DFT (r2SCAN) gives Ca2Y3NpN6 in C2/m an electrons per atom (filled shells, N 2p) of 4.2 and a band centre from the valence band top (filled shells, N 2p) of -2.35 eV.
DFT (r2SCAN) gives ScAu2Zn3 in #191 a nearest neighbours (Zn–Zn) of 2.56 Å, a nearest neighbours (Au–Zn) of 2.67 Å and a nearest neighbours (Sc–Au) of 2.96 Å.
r2SCAN+rVV10 predicts that C12H17KO in #4 has a mean Bader charge (K) of 0.86 e, a mean Bader charge (H) of 0.01 e, a mean Bader charge (C) of 0.03 e and a mean Bader charge (O) of -1.30 e.
r2SCAN+rVV10 gives Sn5Te6 in #12 an absorption of a small sphere in water (400 to 700 nm) of 11 μm²/μm³ and an absorption of a small sphere in water (700 to 1350 nm) of 2.8 μm²/μm³.
DFT (r2SCAN) predicts that MoCr2Rh5 in #139 has a mean interband ε2 from 800 to 2500 nm of 76.
r2SCAN+rVV10 shifted to the HSE06 gap gives CdMnSe2 in #156 a computed onset above band gap of 0.06 eV, an onset of direct absorption at 10 per μm of 3.27 eV, a direct absorption at 589 nm of 0.00 per μm and an efficiency of an ideal solar cell 0.5 μm thick by direct absorption of 14.8 %.
r2SCAN+U gives quadruple perovskite PrCu3Mn4O12 in #204 a mean Bader charge (Pr) of 2.22 e, a mean Bader charge (Cu) of 1.23 e, a mean Bader charge (Mn) of 1.97 e and a mean Bader charge (O) of -1.15 e.
DFT (r2SCAN) gives Sc8Zn in #139 a resistivity times mean free path along worst axis of 33.6 ×10⁻¹⁶ Ω m² and a spin polarisation of current of -9 %.
DFT (r2SCAN) predicts that MgCrPaO6 in #5 has a formation energy of -2.81 eV/atom.
hybrid DFT (HSE06) predicts that NaVF6 in #12 has a computed least direct gap of 5.11 eV and a computed band gap with spin-orbit coupling of 5.11 eV.
r2SCAN+U gives TaVO4 in C2/m an elastic constant (C46) of -1.5 GPa.
DFT (r2SCAN) gives LaIr2GaSn in #129 a unscreened plasma energy of free electrons of 3.71 eV, a least unscreened plasma energy over polarisations of 3.09 eV, a lowest plasmon of 14.03 eV, a sunlight absorbed by an opaque piece of 45 %, a daylight through a 10 nm film of 24 % and a width of hyperbolic range of 0.00 eV.
r2SCAN+U shifted to the HSE06 gap gives Rb2CoO3 in Cmce an onset of direct absorption at 1 per μm of 3.11 eV, a computed onset above band gap of 0.02 eV, an onset of direct absorption at 10 per μm of 3.14 eV, a direct absorption at 589 nm of 0.00 per μm and an efficiency of an ideal solar cell 0.5 μm thick by direct absorption of 3.3 %.
DFT (r2SCAN) gives La4IrIn3 in #123 a nearest neighbours (La–Ir) of 3.09 Å and a nearest neighbours (La–In) of 3.43 Å.
DFT (r2SCAN) predicts that LuMg3Rh4 in #166 has an interband ε2 (3 eV) of 8.8 and an interband ε2 (5 eV) of 6.8.
DFT (r2SCAN) predicts that Hf4RhPd in #65 has a mean Bader basin volume (Hf) of 16.8 Å³, a mean Bader basin volume (Rh) of 22.8 Å³ and a mean Bader basin volume (Pd) of 21.4 Å³.
DFT (r2SCAN) predicts that V5W7 in C2/m has a reflectance (450 nm) of 55 %, a reflectance (550 nm) of 55 %, a reflectance (633 nm) of 58 % and a reflectance (650 nm) of 58 %.
r2SCAN+rVV10 predicts that Tl3Y2PuS6 in #12 has an electron density of states mass of 13 m_e, an effective density of conduction states at 300 K of 1.2e+21 per cm³, a distance to the next conduction band of its spin of 0.03 eV, a hole density of states mass of 17 m_e, an effective density of valence states at 300 K of 1.8e+21 per cm³ and a distance to the next valence band of its spin of 0.11 eV.
DFT (r2SCAN) predicts that the 121Sb Mössbauer spectrum of Zr2TiPd4Sb4 in I-42m has a mean isomer shift against InSb of 1.65 mm/s.
DFT (r2SCAN) predicts that Hf3ZnO in #63 has a colour CIELAB (L*) of 74, a colour CIELAB (a*) of 1, a colour CIELAB (b*) of 0.00 and a colour CIELAB (C*) of 1.
DFT (r2SCAN) predicts that KCu2SnF8 in #2 has a nearest neighbours (Cu–F) of 1.94 Å, a nearest neighbours (Sn–F) of 1.97 Å and a nearest neighbours (K–F) of 2.68 Å.
r2SCAN+rVV10 shifted to the HSE06 gap gives C4H2N5O6Rb in Pc an onset of direct absorption at 1 per μm of 3.99 eV, a computed onset above band gap of 0.01 eV, an onset of direct absorption at 10 per μm of 3.99 eV, a direct absorption at 589 nm of 0.00 per μm and an efficiency of an ideal solar cell 0.5 μm thick by direct absorption of 0.0 %.
DFT (r2SCAN) predicts that Sc2SnP in #63 has an electrons per atom (filled shells, P 3p) of 4.1 and a band centre from the Fermi level (filled shells, P 3p) of -2.79 eV.
r2SCAN+rVV10 predicts that CrO3 in #40 has a bulk over shear modulus of 2.27, a longitudinal sound speed of 3.46 km/s, a transverse sound speed of 1.82 km/s, a mean sound speed of 2.04 km/s, a Debye temperature of 254 K and a minimum lattice thermal conductivity of 0.69 W/(m K).